DFT results

alpha-Al2O3 (R-3c), osmium-on-aluminum substitution (OsAl), charge 0, spin 1/2, about C3 symmetry, nucleus: Al with 6 O at 1.84 to 2.03 Å, 2.69 Å from the atom with the most spin
functional: PBEsol on HSE06 geometries
²⁷Al C_Q: 4.50 MHz
N↑ − N↓ in the atom's Voronoi cell: 0.005 electrons

w-AlN, zinc-on-aluminum substitution (ZnAl), charge 0, spin 1/2, about C3v symmetry, nucleus: Al with 4 N at 1.89 to 1.90 Å, 4.91 Å from the atom with the most spin, mean of 3 alike
functional: HSE06 hybrid DFT
²⁷Al C_Q: 1.17 MHz
η_EFG: 0.18
N↑ − N↓ in the atom's Voronoi cell: 0.003 electrons
N_p↑ − N_p↓ in the atom's PAW sphere: 0.002 electrons
d-projected spin magnetization within the atom's PAW sphere: 0.001 electrons